Formula & System & Method & Remark & Result \\
\hline
a-In-Ga-O (cation ratio In:Ga = 2:1) & Ga atom (bonded to 4 O; 2.37 Å from the defect) at interstitial H (charge -1; as a hydroxyl; nearest metals Ga at 2.4 Å, In at 2.4 Å, Ga at 2.4 Å, In at 2.7 Å and Ga at 2.7 Å) & DFT-r2SCAN & not checked against measurements; a learned potential made the glass; the structure isn't a minimum in HSE06; metals trap two of the electrons, and in HSE06 such forms are almost never as stable as charge +1; without the cell's charged background, about 0.2 eV higher per unit of positive charge; with the core hole its sign may differ & initial-state Ga 1s binding-energy shift (relative to its element's mean in the defect-free film) 0.57 eV; initial-state Ga 1s binding-energy shift (relative to the same atom without the defect) 0.26 eV \\
the gas-phase reaction SiMe3(iPr-amd) → SiMe3 + iPr-amd & iPr-amd: N,N'-diisopropylacetamidinato & CCSD(T)//PBE0-D3(BJ) & not checked against measurements & bond dissociation enthalpy at 298 K 387.0 kJ/mol \\